{"formula": "Si", "sg": "Fd-3m", "case": "in biaxial tension in (110), equal strains in the plane, free along its normal", "xc": "r²SCAN", "out-of-plane strain at 12% biaxial strain [%]": -3.0, "out-of-plane strain at 14% biaxial strain [%]": -3.1, "out-of-plane strain at 16% biaxial strain [%]": -3.2, "out-of-plane strain at 18% biaxial strain [%]": -3.4, "out-of-plane strain at 20% biaxial strain [%]": -3.6, "out-of-plane strain at 22% biaxial strain [%]": -3.9}
{"formula": "the reaction CH2C(O)CHC(CH2)O* → CH2C(O)CHC(CH)O* + H* on Co(0001)", "xc": "RPBE//rev-vdW-DF2", "remark": "not checked against measurements", "ΔE_rxn (species adsorbed separately) [eV]": 0.32}
{"formula": "CoSi", "sg": "P213, cubic", "case": "point defect In_Si", "xc": "r2SCAN + defect scattering theory", "remark": "not checked against measurements; only the initial slope, as a whole at.% may add far less", "Δρ_0/c in the dilute limit [μΩ cm per at.%]": 173}
{"formula": "gaseous ZnI2", "case": "name: zinc diiodide", "xc": "ωB97M-V//ωB97X-D3(BJ)", "Zn 4s component of the MO hosting the attached electron after geometry relaxation of the anion [%]": 50, "I 5p component of the MO hosting the attached electron after geometry relaxation of the anion [%]": 33, "added-electron orbital character not attributable to occupied free-atom shells (geometry-optimized anion) [%]": 14, "RMS orbital radius of the additional electron in the relaxed negative ion [Å]": 2.4}
{"formula": "AlRh", "sg": "Pm-3m, cubic", "case": "free-standing [111] nanowire (d = 0.81 nm), 20 atoms/cell, cell formula Al10Rh10, 300 K, I ∥ wire axis", "xc": "RPBE on rescaled r2SCAN geometries", "remark": "not checked against measurements", "ballistic conductance [G₀]": 3.52, "ballistic conductance normalised to cross-sectional area [×10¹⁵ S/m²]": 0.519, "area-normalized ballistic conductance relative to bulk": 1.22, "σ/σ_bulk (same constant τ)": 0.695}
{"formula": "4H-SiC", "case": "point defect Pd_C, substitutional site 2b, coordination number 4 with Si ligands, mean bond length at the site 1.88 Å", "xc": "r2SCAN with HSE06 band edges", "max. stable charge state q [e]": 2, "lowest value of q among the stable charge states [e]": 0.00}
{"formula": "a-InGaZnO (In:Ga:Zn = 1:1:2)", "case": "H atom (of a hydroxyl; nearest O at 0.971 and 2.19 Å; its O has In at 2.17 Å (which has 5 O), Zn at 2.26 Å (6 O), In at 2.27 Å (5 O)) at interstitial H (charge +1; as a hydroxyl; nearest metals In at 2.5 Å, In at 2.6 Å, Zn at 2.7 Å, In at 2.8 Å and Zn at 2.8 Å)", "xc": "r²SCAN", "remark": "such values missed their lab check, which had only other elements; a learned potential made the glass", "²H quadrupolar coupling constant (C_Q) [MHz]": 0.284, "quadrupolar asymmetry parameter η_Q": 0.04}
{"formula": "amorphous HfO2 film surface with an areal OH density of 6.7/nm²", "case": "reaction O-H* + Hf(OtBu)4 → O-Hf(OtBu)3* + tBuOH (Hf(OtBu)4 = tetrakis(tert-butoxo)hafnium) at a full inhibitor layer of acetic acid (bound by AcOH + OH* → C2H3O2* + H2O; 6.7 per nm²), less one molecule per cell,, 1.19 nm² supercell", "xc": "optB88-vdW//r2SCAN+rVV10", "remark": "not checked against measurements; a surface atom is drawn up, over an unknown barrier; one patch of a glass that a learned potential made", "reaction energy before product desorption, relative to the separated reactants [eV]": -0.78, "reaction energy from the separated reactants to the separated products [eV]": -0.29}
{"formula": "OH-covered a-SiO2 with 4.1 OH nm⁻²", "case": "reaction O-H* + O-MoCl4* → (O)2MoCl3* + HCl (later ligand exchange; following O-H* + MoCl5 → O-MoCl4* + HCl; the grafted Mo is bonded to one O and one OH of the surface), 1.45 nm² surface cell", "xc": "transition-state theory on HSE06-D3(BJ)//r2SCAN+rVV10 with a CCSD(T) cluster correction", "remark": "r2SCAN+rVV10 missed its lab check on barriers; a higher saddle may lie on the way; one patch of a glass that a learned potential made; the products lie above the transition state", "log k (base 10, s⁻¹), 100 °C": 4.5, "log k (base 10, s⁻¹), 200 °C": 6.1, "log k (base 10, s⁻¹), 300 °C": 7.1, "log k (base 10, s⁻¹), 400 °C": 7.8}
{"formula": "perovskite compound SrHfO3", "case": "biaxially strained (001) film, ε = +3%, Pnma structure, a_pc ≤ b_pc, single domain, clamped (constant strain), T = 0 K", "xc": "PBEsol", "remark": "not checked against measurements", "through-thickness large-signal dielectric constant κ for a ±1 MV/cm field swing": 27.8, "out-of-plane induced polarization at 1 MV/cm [μC/cm2]": 2.37, "energy-storage density W at 1 MV/cm normal to the film [J/cm³]": 1.18}
{"formula": "θ-CuAl2 (101)[010] symmetric tilt grain boundary with Co replacing Al", "case": "4.34 solutes per nm² of boundary", "xc": "PBEsol + Landauer transport", "remark": "the same calculation in r2SCAN missed its lab check on pure metals' clean boundaries; a lower structure of the clean boundary exists; what a magnetic solute adds depends strongly on the functional; the functionals differ on the solute's moment; may not be converged; its magnetic state is unsure", "added area-specific resistance vs. the undoped boundary [fΩ m²]": 0.269, "Sharvin-corrected specific resistance [fΩ m²]": 0.906, "mean electron reflection probability [%]": 47.8, "areal Landauer conductance [×10¹⁵ S/m²]": 0.5277}
{"formula": "Cl-adsorbed Ag(100) (θ = 18.1 Cl/nm², initially adsorbate-free surface)", "case": "1.33 nm² surface cell", "xc": "r2SCAN+rVV10", "remark": "a rebuilt layer, which a real surface needn't reach", "mean QTAIM charge of added chlorine bonded to 5 neighbouring Ag, with at least one such neighbour more than 0.6 Å above it [e]": -0.52, "average d(Cl–Ag) (added Cl bound to 5 Ag, one or more of which sit over 0.6 Å above it) [Å]": 2.705}
{"formula": "gas-phase dissociative ionization e⁻ + SiF3(NEtMe) → SiF2(NEtMe) + F⁺ + 2 e⁻", "xc": "r2SCAN-D4//ωB97X-D3(BJ)", "remark": "not checked against measurements", "thermodynamic energy threshold E_thr at 0 K [eV]": 24.32}
{"formula": "a-InGaZnO (In:Ga:Zn = 5:1:3)", "case": "O atom (neighbours In at 2.10 Å (which has 5 O), In at 2.12 Å (6 O), Zn at 2.13 Å (5 O), In at 2.14 Å (6 O)), no defects, quench #4, broadening = 1 eV, energy calibrated to expt. ZnO peak", "xc": "LAK with a full core hole on r2SCAN geometries", "remark": "not checked against measurements; a learned potential made the glass", "O K-edge XANES peak height (absolute cross section, peak 1 of 2) [Mb]": 1.06, "X-ray absorption cross-section σ at the 2nd of 2 O K-edge peaks [Mb]": 0.79}
{"formula": "c-BP", "case": "point defect Ga_B, using elemental reference phases for the atomic chemical potentials", "xc": "r2SCAN with HSE06 band edges", "remark": "not checked against measurements", "defect formation energy with E_F halfway between the VBM and CBM [eV]": 2.03, "most stable charge state with the Fermi level at midgap [e]": 0.00}
{"formula": "Si-Si bond oxidation in an aqueous medium with HO2⁻ as the oxidant (silicon represented by a Si(OH)3-SiH2OH cluster)", "case": "with 3 extra water molecules treated explicitly, 1 mol L⁻¹ etchant, oxidation via a multistep mechanism", "xc": "ωB97M-V/C-PCM//B3LYP-D4", "remark": "this method missed its lab check; no saddle was found, so a constrained structure stands in for it", "ΔG_TS1 relative to the sum of the isolated reactants (Si–O bond making, T = 25 °C) [kJ/mol]": 7.2}
{"formula": "a-InGaZnO (In:Ga:Zn = 1:2:1)", "case": "Ga atom (bonded to 4 O; 3.52 Å from the defect) at an O vacancy (charge 0; the missing O was bonded to 3 Ga; nearest metals Ga at 1.6 Å, Ga at 1.8 Å, Ga at 2.4 Å, Zn at 2.7 Å and Ga at 3.5 Å)", "xc": "HSE06 on r2SCAN geometries", "remark": "such values missed their lab check; a learned potential made the glass", "quadrupole interaction constant C_Q of the ⁷¹Ga nucleus [MHz]": -17.2}
{"formula": "amorphous In-Ga-Zn oxide (In:Ga:Zn = 2:1:1)", "case": "O atom (neighbours Zn at 2.07 Å (which has 4 O), In at 2.16 Å (4 O), In at 2.21 Å (6 O), In at 2.24 Å (6 O); 3.97 Å from the defect) at an O vacancy holding one H (charge 0; as H on metal; the missing O was bonded to 3 In and 1 Zn; nearest metals In at 1.8 Å, Zn at 2.1 Å, In at 2.2 Å, In at 2.4 Å and Ga at 3.3 Å)", "xc": "r²SCAN", "remark": "a learned potential made the glass; it may ionize in a larger cell; this form is never the stable one in HSE06", "atomic s spin population ρ_s in the PAW sphere [electrons]": 0.003, "n_p↑ − n_p↓ within the atomic PAW sphere [electrons]": 0.034}
{"formula": "the reaction C2H2* → 2 CH* on Rh(111) precovered with 15.9 Si per nm²", "case": "1.01 nm² cell", "xc": "harmonic transition-state theory on RPBE//rev-vdW-DF2", "log10(k_1/s⁻¹), forward step, T = 200 °C": 2.9, "log10(k_1/s⁻¹), forward step, T = 300 °C": 4.6, "log10(k_1/s⁻¹), forward step, T = 400 °C": 5.9, "log10(k_rev/s⁻¹) at 300 °C, per site at unit coverages": 0.4, "log10 of the reaction probability per incident gas molecule at 300 °C": -0.6}
{"formula": "hydroxylated m-ZrO2(-111) surface (4.5 bridging OH/nm²)", "case": "tetrakis(dimethylamido)zirconium adsorbed on a full inhibitor layer of bis(dimethylamino)dimethylsilane (bound by SiMe2(NMe2)2 + H* → SiC4H12N* + C2H7N; 2.3 per nm²), less one molecule per cell,, 1.33 nm² supercell", "xc": "transition-state theory on ωB97M-V//r2SCAN+rVV10", "remark": "not checked against measurements; with estimated vibrations", "Arrhenius activation energy of molecular desorption at 250 °C [eV]": 2.27, "150 °C rate constant for desorption as the intact molecule, as log10(k/s⁻¹)": -1.8, "250 °C rate constant for desorption as the intact molecule, as log10(k/s⁻¹)": 3.4, "350 °C rate constant for desorption as the intact molecule, as log10(k/s⁻¹)": 6.9}
{"formula": "inward diffusion of H at the stepped Mo(321) surface", "case": "the most weakly bound atom of an adsorbed layer of 10.8 H atoms/nm² (6 per cell), with the others left on the surface, from its most stable site on the surface to that up to 2.15 Å deep, no tunneling", "xc": "rev-vdW-DF2 + harmonic transition-state theory", "remark": "not checked against measurements; a lower route may have been missed", "log10 k (k in s⁻¹) at 200 °C": -1.8, "log10 k (k in s⁻¹) at 300 °C": 0.8, "log10 k (k in s⁻¹) at 400 °C": 2.7}
{"formula": "isolated neutral Al–V diatomic system", "case": "lowest state found, V(r)/(Z_1Z_2e²/4πε_0r)", "xc": "scalar-relativistic r2SCAN", "remark": "not checked against measurements", "V(r)/[Z₁Z₂e²/(4πε₀r)] at a separation of 0.15 Å": 0.362, "V(r)/[Z₁Z₂e²/(4πε₀r)] at a separation of 0.2 Å": 0.276, "V(r)/[Z₁Z₂e²/(4πε₀r)] at a separation of 0.25 Å": 0.218, "V(r)/[Z₁Z₂e²/(4πε₀r)] at a separation of 0.3 Å": 0.179, "V(r)/[Z₁Z₂e²/(4πε₀r)] at a separation of 0.35 Å": 0.143, "V(r)/[Z₁Z₂e²/(4πε₀r)] at a separation of 0.4 Å": 0.114}
{"formula": "low-density a-InGaZnO4 model with ρ = 5.53 g·cm⁻³", "case": "O atom (bonded to 3 In and 1 Zn; 3.19 Å from the defect) at interstitial H (charge -1; as H on metal; nearest metals In at 1.8 Å, In at 2.3 Å, Ga at 3.2 Å, Zn at 3.5 Å and Ga at 3.5 Å)", "xc": "LAK on r2SCAN geometries", "remark": "such values missed their lab check; a learned potential made the glass; usually not the lowest form at this charge", "¹⁷O C_Q [MHz]": -1.70}
{"formula": "isolated neutral S–Tc diatomic system", "case": "lowest-energy state found, with respect to the isolated atoms", "xc": "scalar-relativistic r2SCAN", "remark": "not checked against measurements", "potential energy of interaction with the atoms 0.6 Å apart [eV]": 727.8, "potential energy of interaction with the atoms 0.7 Å apart [eV]": 444.7, "potential energy of interaction with the atoms 0.8 Å apart [eV]": 277.6}
{"formula": "gaseous Rh(dmae)2⁺", "case": "singlet, cation of: bis(2-dimethylaminoethoxo)rhodium", "xc": "PBE0-D3(BJ)//ωB97X-D3(BJ)", "electronic energy of the triplet state with respect to the singlet state [eV]": 0.03}
{"formula": "gas-phase reaction Nb2I10 → 2 NbI5", "xc": "optB88-vdW//PBE0-D3(BJ)", "remark": "not checked against measurements", "enthalpy change of dissociation at 298 K [kJ/mol]": 55.5}
{"formula": "(0001)-oriented wurtzite GaN between shorted (111)-oriented palladium electrodes", "case": "8 cation planes in the film, lattice mismatch taken up by straining the fcc palladium, sharp-interface monodomain model", "xc": "r2SCAN+rVV10", "remark": "the same calculation in HSE06 missed its lab check; in GaN, electron barriers came out too high and hole barriers too low", "n-type SBH (polarization away from the interface) [eV]": 1.52, "conduction-band offset from the electrode Fermi level (P toward the interface) [eV]": 1.30, "depth of the valence-band maximum below the electrode Fermi level (P away from the interface) [eV]": 0.81, "hole Schottky barrier height with polarization pointing toward the interface [eV]": 1.03}
{"formula": "the reaction Pt(CH2)(CH3)* → Pt(CH3)* + CH2* on Pt(111)", "xc": "RPBE//rev-vdW-DF2", "forward activation barrier from the adsorbed reactant [eV]": 0.86}
{"formula": "elementary step Si2H6* + Br* → SiH3SiH2* + HBr* on TiSi(210) with Si termination (b < c < a setting)", "xc": "optB88-vdW//rev-vdW-DF2", "remark": "not checked against measurements; an adsorbate has partly split", "ΔE_rxn (species adsorbed separately) [eV]": 1.06}
{"formula": "amorphous In-Ga-Zn oxide (In:Ga:Zn = 5:1:6)", "case": "O atom (bonded to 4 In; 3.16 Å from the defect) at an O vacancy holding one H (charge +1; as H on metal; the missing O was bonded to 2 In and 2 Zn; nearest metals Zn at 2.2 Å, In at 2.2 Å, Zn at 2.6 Å, Zn at 2.6 Å and In at 2.7 Å)", "xc": "HSE06 on r2SCAN geometries", "remark": "such values missed their lab check; a learned potential made the glass", "¹⁷O C_Q [MHz]": 4.05}
{"formula": "TiO2 (rutile, 12 f.u.) with Sc-for-Ti substitution (×3) and interstitial Sc (×1)", "case": "lowest-energy config. found, stress = 0, SG P1, ideal rutile axes, a ≤ b", "xc": "LDA", "remark": "the same calculation in PBEsol on the r2SCAN+rVV10 structure missed its lab check; the rutile cell can't hold a distortion that may lower it", "high-frequency dielectric constant along a": 5.85, "bb component of the electronic dielectric tensor": 6.21, "optical permittivity ε_∞ along c": 6.73}
{"formula": "Si32P4O74 supercell representing PSG with Si/P = 8", "case": "reaction Si-O + HF → Si-F + H-O of one molecule with one Si-O bond, one representative site, d(Si–O) = 1.61 Å, ∠Si–O–Si = 162°, attacked Si bound to 4 O, leaving O to 2 Si", "xc": "r2SCAN+rVV10", "remark": "the glass is a bond-switching model", "zero-point contribution to the precursor-state energy (referenced to the gas-phase molecule and pristine glass) [eV]": 0.07, "ZPE correction to the reaction energy (from the gas-phase molecule and pristine glass) [eV]": 0.11}